BaCd2Ge2 (space group I4/mmm) by r²SCAN + spin-orbit coupling (remark: The undoped crystal's own electrons and holes change the coefficient by 10 μV/K or more up to 10²¹ per cm³ at 300 K, up to 10²¹ at 600 K and up to 10²¹ at 900 K, and the second set's often at heavier doping and lower temperature too. Those values, of which some even have their sign reversed, hang on the overlap, and on giving electrons and holes the same relaxation time. r2SCAN can close a real gap) -> intrinsic electron or hole concentration at 300 K 6.3e+20 cm^-3, intrinsic electron or hole concentration at 600 K 6.9e+20 cm^-3, intrinsic electron or hole concentration at 900 K 8e+20 cm^-3